Computed values

MoP (P-6m2, No. 187), N trapped at a vacancy of Mo, N next to 3 P and 1 Mo by r²SCAN (remark: not checked against measurements) → interstitial N–vacancy binding energy without zero-point correction (positive = attractive) 0.87 eV, ZPE-corrected binding energy of interstitial nitrogen to the vacancy (positive for attraction) 0.90 eV